We ran RPA@r2SCAN on Hf4B3C (Pm-3m) and found that its ΔH_mix relative to HfC (Fm-3m) and HfB (Fm-3m) is 27.23 meV atom⁻¹.